Q: What does PBEsol give for Ru (hcp) sigma-7 (21$\bar{3}$0)[0001] symmetric tilt boundary containing In (Γ = 1/0.61 atoms/nm²) (remark: only its sign in r2SCAN was checked against measurements; the host has moments that may be an artifact)?
A: The Rice-Wang change in work of separation per solute atom, solute at its most stable site on either fracture surface (negative if embrittling) is -1.23 eV.

Q: What does r2SCAN give for O impurity at the fcc-Cu Σ13(320)[001] STGB (Γ = 1/0.69 atoms/nm²) (remark: only its sign was checked against measurements)?
A: The Rice-Wang change in work of separation per solute atom, solute left in its as-cleaved position (negative if embrittling) is -0.60 eV and the change in work of separation per unit area (solute left in its as-cleaved position) is -0.14 J/m2.

Task: estimate the r2SCAN result for Ti at the Σ5 (310)[001] symmetric tilt grain boundary in bcc Mo (one solute atom per 0.78 nm²) (remark: only its sign was checked against measurements).
Answer: Rice-Wang change in work of separation per solute atom, solute at its most stable site on either fracture surface (negative if embrittling) -0.43 eV and work of separation with solute minus that without, per area (solute at the most stable site of either fracture surface) -0.09 J/m2